DFT results

## clean (111) surface of copper, reaction [C6H6N]* + TiI4 → I* + [C6H6N]TiI3 at a full inhibitor layer of aniline (bound by aniline → C6H6N* + ½ H2; 5.4 per nm²), less one molecule per cell,, 1.48 nm² cell
rev-vdW-DF2//r2SCAN+rVV10 results
remark: not checked against measurements; a lower path may exist; from a constrained structure, not a true saddle
ETS relative to the separated reactants: 2.12 eV
activation barrier relative to the adsorbed state: 2.56 eV

## clean (10-10) surface of ruthenium, reaction Ru(EtCp)2 → Ru(EtCp)* + EtCp* (Ru(EtCp)2 = bis(ethylcyclopentadienyl)ruthenium) at a full inhibitor layer of aniline (bound by aniline → C6H6N* + ½ H2; 3.3 per nm²), 0.92 nm² cell, gas at 10 Pa
transition-state theory on r2SCAN+rVV10 results
remark: not checked against measurements; crowded by its periodic images; from a constrained structure, not a true saddle; r2SCAN+rVV10's magnetism here may be an artefact; the inhibitors move aside, over an unknown barrier; with estimated vibrations
log10 of the prefactor of the reaction from the adsorbed state in s⁻¹ at 250 °C: 13.6
log10(k/s⁻¹) from the adsorbed state at 250 °C: -40.1

## amorphous HfO2 with 6.7×10¹⁴ OH/cm², reaction O-H* + HfCp(OMe)3 → O-Hf(C5H5)(OMe)2* + MeOH (HfCp(OMe)3 = (cyclopentadienyl)trimethoxohafnium) at a full inhibitor layer of (dimethylamino)trimethylsilane (bound by SiMe3(NMe2) + H* → SiC3H9* + C2H7N; 2.5 per nm²), less one molecule per cell,, 1.19 nm² cell
r2SCAN+rVV10 results
remark: one patch of a glass that a learned potential made
shorter reacting H-O distance at the transition state: 1.15 Å
TS H···O distance, longer reacting contact: 1.27 Å
shorter reacting Hf-O distance at the transition state: 2.04 Å
TS Hf···O distance, longer reacting contact: 2.17 Å

## amorphous SiO2 with 4.1 OH per nm², reaction [C2H3O2]* + RuCpEt(CO)2 → [C2H3O2]Ru(C5H5)Et(CO)* + CO (RuCpEt(CO)2 = dicarbonyl(cyclopentadienyl)(ethyl)ruthenium) at a full inhibitor layer of acetic acid (bound by AcOH + OH* → C2H3O2* + H2O; 3.4 per nm²), less one molecule per cell,, 1.45 nm² cell, gas at 10 Pa
transition-state theory on HSE06-D3(BJ)//r2SCAN+rVV10 results
remark: not checked against measurements; an unconfirmed saddle; one patch of a glass that a learned potential made; the slab has a lower form; with estimated vibrations
log10(k/s⁻¹) from the adsorbed state at 250 °C: -12.4

## amorphous MoO3 with 4.1 × 10¹⁴ OH/cm² (model of Mo native oxide), reaction O-H* + Hf(NMe2)4 → O-Hf(NMe2)3* + HNMe2 (Hf(NMe2)4 = tetrakis(dimethylamido)hafnium) at a full inhibitor layer of bis(dimethylamino)dimethylsilane (bound by SiMe2(NMe2)2 + H* → SiC4H12N* + C2H7N; 2.0 per nm²), less one molecule per cell,, 1.46 nm² cell
rev-vdW-DF2//r2SCAN+rVV10 results
remark: not checked against measurements; its electronic state is in doubt; one patch of a glass that a learned potential made
E(adsorbed products) − E(separated reactants): -2.70 eV
reaction energy to the fully separated products, referenced to the separated reactants: -1.72 eV

## clean (110) surface of tungsten, HfCl4 adsorbed on a full inhibitor layer of imidazole (bound by imidazole → C3H3N2* + ½ H2; 6.1 per nm²), less one molecule per cell,, 1.48 nm² cell
transition-state theory on optB88-vdW//r2SCAN+rVV10 results
remark: not checked against measurements; the inhibitors move aside, over an unknown barrier; with estimated vibrations
Arrhenius desorption activation energy of the intact molecule at 250 °C: 1.21 eV
log10 of the rate coefficient for molecular desorption in s⁻¹ at 150 °C: 3.8
log10 of the rate coefficient for molecular desorption in s⁻¹ at 250 °C: 6.6
log10 of the rate coefficient for molecular desorption in s⁻¹ at 350 °C: 8.5

## TiN(111), with a full layer of F in the places of the next N, reaction F* + MoO2Cl2 → MoO2FCl2* (bound by one of its O in the place of that F), 0.93 nm² cell, gas at 10 Pa
transition-state theory on r2SCAN+rVV10 results
remark: this method missed its lab check on sticking probabilities; a higher saddle may lie on the way; other bonds change too; the saddle may be that of another motion
log10 of the reverse rate constant in s⁻¹ at 250 °C: 4.5

## bare TaN(100), cubic phase, distorted, acetylacetone (enol) adsorbed, 1.54 nm² cell
RPBE//r2SCAN+rVV10 results
remark: not checked against measurements; a structure isn't fully relaxed; its electronic state is in doubt; the ideal slab's distortion is peculiar to this cell
E_ads of the molecule (negative = bound): -1.15 eV

## Si(100)-(2×1), with one Cl on each dimer atom, tetrakis(ethylmethylamido)hafnium adsorbed, 1.18 nm² cell
rev-vdW-DF2//r2SCAN+rVV10 results
remark: not checked against measurements; an electron probably moves on adsorption; crowded by its periodic images
E_ads of the molecule (negative = bound): -0.70 eV

## amorphous Si3N4 with 4.3 F and 4.3 NH per nm², reaction N-H* + Hf(MeCp)2Me(OMe) → N-Hf(MeCp)2Me* + MeOH (Hf(MeCp)2Me(OMe) = methoxo(methyl)bis(methylcyclopentadienyl)hafnium), 1.16 nm² cell, gas at 10 Pa
transition-state theory on optB88-vdW//r2SCAN+rVV10 results
remark: r2SCAN+rVV10 missed its lab check on sticking probabilities; its edge-sharing tetrahedra may be unusually reactive; one patch of a glass that a learned potential made; the slab has a lower form; with estimated vibrations
Arrhenius Ea of the reaction from the adsorbed state at 250 °C: 1.12 eV
log10(k/s⁻¹) from the adsorbed state at 250 °C: 0.6
log10 of the reverse rate constant in s⁻¹ at 250 °C: 5.8
log10 of the reactive sticking coefficient at 250 °C: -7.8

## hydroxylated wurtzite ZnO(0001), with 5.6 bridging OH per nm², reaction O-H* + Ru(EtCp)2 → O-Ru(EtCp)* + EtCpH (Ru(EtCp)2 = bis(ethylcyclopentadienyl)ruthenium) at a full inhibitor layer of butanethiol (bound by BuSH + OH* → C4H9S* + H2O; 5.5 per nm²), less one molecule per cell,, 1.44 nm² cell, gas at 10 Pa
transition-state theory on HSE06-D3(BJ)//r2SCAN+rVV10 results
remark: not checked against measurements; from a constrained structure, not a true saddle; the final products' energy is unknown; the polar slab has an unscreened field; with estimated vibrations
log10 of net reaction events per site per second at 150 °C, disregarding competing reactions: -52.0
log10 of net reaction events per site per second at 250 °C, disregarding competing reactions: -42.3
log10 of net reaction events per site per second at 350 °C, disregarding competing reactions: -35.7

## wurtzite CoO(0001) with 5.7 bridging OH per nm² (a model of cobalt's native oxide), carrying the product of Mo(CO)6 → Mo(CO)5* + CO, reaction Mo(CO)5* + H2 → Mo(CO)4(H2)* + CO, 1.40 nm² cell
HSE06-D3(BJ)//r2SCAN+rVV10 results
remark: not checked against measurements
E(adsorbed products) − E(separated reactants): 0.74 eV
reaction energy to the fully separated products, referenced to the separated reactants: 1.00 eV
ΔE_des (gaseous product): 0.26 eV

## hydroxylated rutile SnO2(110) carrying 4.7 terminal OH per nm² and 4.7 bridging OH per nm², reaction O-H* + Ru(dmbd)(CO)3 → O-Ru(CO)3(dmbd·H)* (Ru(dmbd)(CO)3 = tricarbonyl(2,3-dimethylbutadiene)ruthenium), 1.29 nm² cell, gas at 10 Pa
transition-state theory on optB88-vdW//r2SCAN+rVV10 results
remark: r2SCAN+rVV10 missed its lab check on sticking probabilities; other bonds change too; sensitive to the slab's thickness; the product can fall back, so it assumes a further step that takes 1 s; the saddle may be that of another motion; with estimated vibrations
log10 of net reaction events per site per second at 150 °C, disregarding competing reactions: -9.2
log10 of net reaction events per site per second at 250 °C, disregarding competing reactions: -10.3
log10 of net reaction events per site per second at 350 °C, disregarding competing reactions: -11.0
log10 of net reaction events per site per second at 450 °C, disregarding competing reactions: -11.5

## pristine C54-TiSi2(001), tricarbonyl(trimethylenemethane)ruthenium adsorbed on a full inhibitor layer of bis(dimethylamino)dimethylsilane (bound by SiMe2(NMe2)2 → SiC4H12N* + C2H6N*; 1.3 per nm²), less one molecule per cell,, 1.57 nm² cell
transition-state theory on r2SCAN+rVV10 results
remark: not checked against measurements; the adsorbed molecule has taken so much charge that it has all but reacted; the slab has a lower form; with estimated vibrations
Arrhenius desorption activation energy of the intact molecule at 250 °C: 3.10 eV
log10 of the rate coefficient for molecular desorption in s⁻¹ at 150 °C: -17.8
log10 of the rate coefficient for molecular desorption in s⁻¹ at 250 °C: -10.7
log10 of the rate coefficient for molecular desorption in s⁻¹ at 350 °C: -5.9

## bare TiC(100), (cyclopentadienyl)tris(dimethylamido)hafnium adsorbed, 1.21 nm² cell
transition-state theory on optB88-vdW//r2SCAN+rVV10 results
remark: not checked against measurements
Arrhenius desorption activation energy of the intact molecule at 250 °C: 1.46 eV
log10 of the rate coefficient for molecular desorption in s⁻¹ at 150 °C: 5.6
log10 of the rate coefficient for molecular desorption in s⁻¹ at 250 °C: 9.0
log10 of the rate coefficient for molecular desorption in s⁻¹ at 350 °C: 11.2
log10 of the rate coefficient for molecular desorption in s⁻¹ at 450 °C: 12.8